unsupported (101) nanosheet comprising 6 cationic layers of t-ZrO2 (P42/nmc), Miller-indexed on a 3.6 × 3.6 × 5.2 Å cell, no adsorbates, 1 Ta and 1 N on Zr and O sites respectively per 45 Å² cell in the first subsurface cation layer
functional: PBEsol on r2SCAN+rVV10 geometries
remark: the same calculation in r2SCAN+rVV10 missed its lab check
Ta segregation energy relative to the central layer of the film, negative for favorable segregation: -0.184 eV per Ta